DFT results

With r²SCAN+rVV10, we obtain for Al_4 on O-terminated TiN(111), O filling every site of the next N layer (energetically preferred 3D or upright adsorption geometry) (remark: an idealized termination) a shortest Al-Al distance within the cluster of 2.60 Å, a shortest distance to a surface O atom of 1.85 Å, a net Bader charge on the cluster of 4.59 e, a net Hirshfeld spin moment on the cluster of 0.7 μB and an adhesion energy against the free cluster frozen in this shape (positive if bound) of 8.29 eV.
Calculations on a 4-atom Al cluster on bare θ-TaN(0001), ending in Ta (lowest heaped or upright form) with PBEsol yield a shortest Al-Al distance within the cluster of 2.54 Å, a shortest distance to a surface Ta atom of 2.64 Å, a net Bader charge on the cluster of 0.49 e, a net Hirshfeld spin moment on the cluster of 0.0 μB and an adhesion energy against the free cluster frozen in this shape (positive if bound) of 9.76 eV.
With r²SCAN+rVV10, we obtain for Al_4 on monolayer h-BN (most stable flat-lying geometry) a shortest Al-Al distance within the cluster of 2.54 Å, a shortest distance to a surface N atom of 3.53 Å, a net Bader charge on the cluster of 0.09 e, a net Hirshfeld spin moment on the cluster of 2.0 μB and an adhesion energy against the free cluster frozen in this shape (positive if bound) of 0.47 eV.
Calculations on a 6-atom Al cluster on the hydroxylated α-Al₂O₃(0001) surface (bridging OH density 15.3 nm⁻²) (energetically preferred 3D or upright adsorption geometry) with r²SCAN+rVV10 yield a shortest Al-Al distance within the cluster of 2.49 Å, a shortest distance to a surface O atom of 1.90 Å, a net Hirshfeld spin moment on the cluster of 0.0 μB and an adhesion energy against the free cluster frozen in this shape (positive if bound) of 3.78 eV.
With r²SCAN+rVV10, we obtain for a 3-atom Al nanocluster on Ru(0001) with O occupying 25% of the hcp hollows in a (2×2) superstructure (most stable flat-lying geometry) (remark: the slab's magnetism may be an artefact) a shortest Al-Al distance within the cluster of 2.62 Å, a shortest distance to a surface O atom of 1.83 Å, a net Bader charge on the cluster of 3.26 e, a net Hirshfeld spin moment on the cluster of 0.0 μB and an adhesion energy against the free cluster frozen in this shape (positive if bound) of 9.19 eV.
Calculations on Al_6 on single-layer MoS₂ (energetically preferred 3D or upright adsorption geometry) with r²SCAN+rVV10 yield a shortest Al-Al distance within the cluster of 2.55 Å, a shortest distance to a surface S atom of 2.58 Å, a net Bader charge on the cluster of 1.81 e, a net Hirshfeld spin moment on the cluster of 0.0 μB and an adhesion energy against the free cluster frozen in this shape (positive if bound) of 2.01 eV.